Simulation summary

HSE06@PBE gives oxygen substituting for fluorine (OF) in F6 K2 Pt1 in P-3m1 (5.56% O) a calculated energy separation between the highest filled and lowest empty states of 2.460 eV, a net spin magnetic moment per cell of 1 μ_B and a largest atomic spin magnetic moment of 0.386 μ_B.